Computed values

Formula  Space group  Case  Theory  Remark  Result
Cu2Si2U(100)  I4/mmm, No. 139  5.8 Å thick  PBEsol  -  density of states within about 0.2 eV of the Fermi level 1.574 states/eV per atom; spin polarisation near the Fermi level 61.06 %
CrNi5(10-10)  P-62m, No. 189  14.7 Å thick  r²SCAN  -  density of states within about 0.2 eV of the Fermi level 0.967 states/eV per atom; spin polarisation near the Fermi level -29.83 %; largest spin moment on one atom 2.714 μB
Mg2Si(10-10)  P-62m, No. 189  6.1 Å thick  mTASK  doubtful  density of states within about 0.2 eV of the Fermi level 0.432 states/eV per atom
Co2Ga3Mn(110)  P4/mmm, No. 123  5.9 Å thick  HSEsol  doubtful: the run may have ended in a false, metastable or unconverged electronic or spin state  density of states within about 0.2 eV of the Fermi level 0.282 states/eV per atom; spin polarisation near the Fermi level -2.90 %
Ag4Al5(100)  I4/mmm, No. 139  8.6 Å thick  HSE06  doubtful  density of states within about 0.2 eV of the Fermi level 0.262 states/eV per atom
MgScY2(110)  P4mm, No. 99  14.9 Å thick  LDA  -  density of states within about 0.2 eV of the Fermi level 1.721 states/eV per atom
LaPSY(11-20)  R3m, No. 160  4.0 Å thick  PBEsol  doubtful  density of states within about 0.2 eV of the Fermi level 0.644 states/eV per atom
NSc2(11-20)  P6_3mc, No. 186  4.8 Å thick  r²SCAN+D3(BJ)  -  density of states within about 0.2 eV of the Fermi level 1.268 states/eV per atom